First-principles data

Formula & Symmetry & Case & Theory & Calculated band-gap energy [eV] \\
\hline
Zn2Cd4SeTe5 & P3m1 & +3% biaxial strain in the (0001) plane, other dimensions held & hybrid DFT (HSE06) & 1.3 \\